β-Si3N4 (P63/m), Al on Si's site next to Si on N's site, on the N site with 3 Si neighbours at a mean 1.73 Å, net spin 0 μB at charge 0 and 1 μB at charge -1, in a metastable form at charge -1 / HSE06 (remark: one charge is never the lowest (negative U); the pair isn't bound at some charges; such values missed their lab check) / emission width at 0 K (hole capture at charge -1): 0.43 eV
m-zirconia, Ir replacing Zr, M_tot = 1 μ_B at q = 0, M_tot = 0 μ_B at q = -1 / HISS (remark: such values missed their lab check) / emission width at 0 K (electron capture at charge 0): 0.55 eV
InP (indium phosphide), Ag replacing In, M_tot = 1 μ_B at q = -1, M_tot = 0 μ_B at q = -2 / DD-r2SCAN (remark: such values missed their lab check) / emission width at 0 K (electron capture at charge -1): 0.12 eV / emission width at 0 K (hole capture at charge -2): 0.11 eV
monoclinic hafnium oxide, H-In pair (H_i–In_Hf), M_tot = 0 μ_B at q = 0, M_tot = 1 μ_B at q = -1 / HSE06 (remark: one charge is never the lowest (negative U); the host also self-traps holes; such values missed their lab check) / emission width at 0 K (hole capture at charge -1): 0.54 eV
InGaZnO4 (IGZO) (P2/m), vacancy-Si pair (v_In–Si_Ga), cations ordered, In site, first shell of 6 O with mean distance 2.19 Å, m_tot = 2 μB at q = +2 and 1 μB at q = +1 / DD-r2SCAN (remark: the same atoms are lower as another defect; such values missed their lab check) / emission width at 0 K (electron capture at charge +2): 0.52 eV
sphalerite (zinc sulfide), antisite S on the Zn sublattice, M_tot = 1 μ_B at q = +1, M_tot = 0 μ_B at q = 0 / HSE06 (remark: such values missed their lab check) / emission width at 0 K (electron capture at charge +1): 0.18 eV
diamond cubic Si (Fd-3m), B on Si's site next to interstitial Cr, net spin 4 μB at charge +1 and 5 μB at charge 0 / HSE06 (remark: such values missed their lab check) / emission width at 0 K (electron capture at charge +1): 0.06 eV
rutile titanium dioxide, Mn replacing Ti, M_tot = 4 μ_B at q = -1, M_tot = 5 μ_B at q = -2 / DD-r2SCAN (remark: depends on the cell's size; the host also self-traps holes; such values missed their lab check) / emission width at 0 K (hole capture at charge -2): 0.57 eV